As measured, MnFe2O4 (Fd-3m) has an ordered moment of 4.6 μB (spinel, for Mn, 4.2 K, tetrahedral A site, neutron diffraction). PBEsol predicts that cubic MnFe2O4 in Fd-3m has a largest spin moment on one atom of 3.980 μB.

PBEsol predicts that substitutional tellurium on the iodine site (Te_I) in CsCl-type KI (substitution level 1/16) (remark: doubtful) has a largest spin moment on one atom of 0.546 μB.

In the lab, MnF2 (P42/mnm) shows an ordered moment of 5 μB (rutile, for Mn). PBE+U gives rutile MnF2 in P42/mnm a largest spin moment on one atom of 4.673 μB.

Experimentally, Sr2MnO4 (I4/mmm) has an ordered moment of 2.42 μB (K2NiF4 type, for Mn, along c, neutron diffraction). PW91 predicts that K2NiF4-type Sr2MnO4 has a largest spin moment on one atom of 2.526 μB.